Q: What does optB88-vdW//rev-vdW-DF2 give for *Rh(CH2CHCH2)(CO)2 → *Rh(CH2CHCH)(CO)2 + *H on CO*-precovered Rh(211), 7.5 CO* nm⁻² (1.07 nm² surface supercell) (remark: the same calculation in rev-vdW-DF2 missed its lab check on clean surfaces' barriers; the layer rearranges into a higher form than its reference, and a lower one may exist; the barrier may be too high, as the path starts above the reactants' lowest state)?
A: The activation energy from the adsorbed reactant is 0.97 eV.

Q: What does rev-vdW-DF2 give for the reaction CCO* → CO* + C* on Ir(100) (remark: this method missed its lab check)?
A: The activation energy from the adsorbed reactant is 0.61 eV.

Task: estimate the rev-vdW-DF2 result for the elementary step CH3OH* → CH2OH* + H* on I-covered Mo(321) with 6.3 preadsorbed I atoms per nm² (1.11 nm² surface supercell) (remark: this method missed its lab check on clean surfaces' barriers; the layer rearranges into a higher form than its reference, and a lower one may exist).
Answer: activation energy from the adsorbed reactant 1.06 eV, E_a,rev (from separately adsorbed products) 1.07 eV, TS energy vs. gas-phase reactant 0.36 eV and transition-state destabilisation relative to the clean surface, both energies referenced to the gas (positive = less stable) 0.73 eV

Task: estimate the optB88-vdW//rev-vdW-DF2 result for the elementary step N2O* ⟶ N2* + O* on a Ru(0001) surface precovered with 2,4-dimethylpentadienyl (C7H11) at 1.3 nm⁻² (1.59 nm² cell, dmpd: 2,4-dimethylpentadienyl) (remark: the same calculation in rev-vdW-DF2 missed its lab check on clean surfaces' barriers).
Answer: activation energy from the adsorbed reactant 0.10 eV, E_a,rev (from separately adsorbed products) 2.67 eV and TS energy vs. gas-phase reactant -1.43 eV

Q: What does r2SCAN+rVV10//rev-vdW-DF2 give for the reaction Cu(dmap)2* → Cu(CH3N(CH3)CH2CH(CH2)O)(dmap)* + H* on Al-terminated θ-CuAl2(001) precovered with 21.9 Cu per nm² (1.83 nm² cell, dmap: 1-dimethylamino-2-propoxide) (remark: the same calculation in rev-vdW-DF2 missed its lab check on clean surfaces' barriers; the surface itself rearranges; a bond is so stretched that an adsorbate may be little more than its pieces; the layer has a lower arrangement that the search missed; the layer is metastable)?
A: The activation energy from the adsorbed reactant is 1.73 eV.

Q: What does RPBE//rev-vdW-DF2 give for nitrogen loss from adsorbed HfNI2 (HfNI2* → HfI2* + N*) on the Hf/N-terminated HfN(100) slab?
A: The activation energy from the adsorbed reactant is 3.19 eV.

Q: What does r2SCAN+rVV10//rev-vdW-DF2 give for the reaction Al(CH3)2Cl* → Al(CH3)Cl* + CH3* on Al-terminated RuAl(100) precovered with 1.9 dmbd per nm² (1.61 nm² cell, dmbd: 2,3-dimethylbutadiene) (remark: the same calculation in rev-vdW-DF2 missed its lab check on clean surfaces' barriers)?
A: The activation energy from the adsorbed reactant is 0.87 eV and the TS energy vs. gas-phase reactant is -0.94 eV.

Task: estimate the optB88-vdW//rev-vdW-DF2 result for the reaction Si3H8* → SiH3SiH2SiH2* + H* on Si-terminated CoSi2(111) precovered with 2.7 Me-amd per nm² (1.49 nm² cell, Me-amd: N,N'-dimethylacetamidinate) (remark: the same calculation in rev-vdW-DF2 missed its lab check on clean surfaces' barriers; the layer has a lower arrangement that the search missed).
Answer: activation energy from the adsorbed reactant 0.86 eV and TS energy vs. gas-phase reactant 0.17 eV